DFT results

CuGa5O8 (F-43m) was studied in r²SCAN, where its net magnetic moment equals 0.00 μB per atom. AuHf4Te8 (P3m1) was studied in r²SCAN, where its net magnetic moment equals 0.00 μB per atom. Within GGA-PBEsol, Ta3VAsP3 (Pmm2) is found to have a net magnetic moment of 0.00 μB per atom. Within r²SCAN, HfN4W2 (Pbcn) is found to have a net magnetic moment of 0.00 μB per atom. NiPZn (F-43m) was studied in r²SCAN, where its net magnetic moment equals 0.00 μB per atom. Within r²SCAN, Hf5N15Zr6 (C2/m) is found to have a net magnetic moment of 0.00 μB per atom. Within r²SCAN, C2NaS2TaZr2 (R-3m) is found to have a net magnetic moment of 0.00 μB per atom. Within r²SCAN+rVV10, H3Rb8S (R-3m) is found to have a net magnetic moment of 0.00 μB per atom. Within r²SCAN, Bi2Ga2KRh4 (P4/mmm) is found to have a net magnetic moment of 0.00 μB per atom. Within HSE, CsLa2CuSe4 (Cmcm) is found to have a net magnetic moment of 0.00 μB per atom. Bi2Se3 (R-3m) was studied in HSE06+D3, where its net magnetic moment equals 0.00 μB per atom. Cu3Sc2InO6 (P63/mcm) was studied in r²SCAN, where its net magnetic moment equals 0.00 μB per atom. CaSr2Zn2 (I4/mmm) was studied in r²SCAN, where its net magnetic moment equals 0.00 μB per atom. Within r²SCAN, Ag8O27Ru8 (R3m) is found to have a net magnetic moment of 0.28 μB per atom. C2LaTh (R-3m) was studied in r²SCAN+rVV10, where its net magnetic moment equals 0.00 μB per atom. Within r²SCAN, CaO3Ti (R-3) is found to have a net magnetic moment of 0.00 μB per atom.